DFT results

crystal, symmetry, case, functional, remark, result
MoNi7, #225, -4.5% (001) biaxial strain, r2SCAN-L, -, DOS spin polarization near EF -25.97 %; largest single-site spin moment (m_max) 0.647 μ_B
Eu2MgZnAl6, #21, "+3% (100) biaxial strain, out-of-plane dimension fixed", HISS, -, DOS spin polarization near EF -2.35 %; largest single-site spin moment (m_max) 7.006 μ_B; strain energy per atom 17.19 meV atom⁻¹; mean biaxial stress (tension positive) 3.901 GPa
VO2, Cmcm, -, r²SCAN, -, DOS spin polarization near EF 99.88 %; largest single-site spin moment (m_max) 1.744 μ_B
FeI3, P63/mcm, on the lattice of RuI3, rev-vdW-DF2, -, DOS spin polarization near EF -87.47 %; largest single-site spin moment (m_max) 1.040 μ_B
Ca2TaTiO6, #146, constrained to the Ca2TaPbO6 lattice, PBEsol, -, DOS spin polarization near EF 86.40 %; largest single-site spin moment (m_max) 0.599 μ_B
Ti2V2SSe7, #156, -, r2SCAN+D3(BJ), -, DOS spin polarization near EF 13.33 %; largest single-site spin moment (m_max) 1.157 μ_B
CrPt9Au2, #123, constrained to the CrPt9Cu2 lattice, PBEsol, -, DOS spin polarization near EF 16.74 %
CoNiCl6, P-31m, -, r2SCAN+rVV10, -, DOS spin polarization near EF 99.33 %; largest single-site spin moment (m_max) 1.014 μ_B
ScCoF6, #148, -, PBEsol, -, DOS spin polarization near EF -100 %; largest single-site spin moment (m_max) 3.126 μ_B
VNb2WSe8, #25, -, rVV10, doubtful, DOS spin polarization near EF -11.93 %
Ni2Cu4Al, #160, -, r²SCAN, doubtful, DOS spin polarization near EF -38.35 %
Hf3FeIr2, #123, -, PBEsol, -, DOS spin polarization near EF 27.47 %; largest single-site spin moment (m_max) 0.980 μ_B